Simulation summary

beta-gallium(III) oxide in C2/m, monoclinic, Ag-for-Ga substitution, charge 0, spin 1, on the Ga site with 6 O at a mean 2.00 Å, about Cs symmetry, nucleus: Ag with 6 O at 2.08 to 2.18 Å, part of the defect and with the most spin; PBEsol on HSE06 geometries (remark: transition-metal guests' couplings missed their lab check; the orbital term is left out, and may be large); anisotropic ¹⁰⁷Ag hyperfine constant b (A<sub>∥</sub> = a + 2b) 2.64 MHz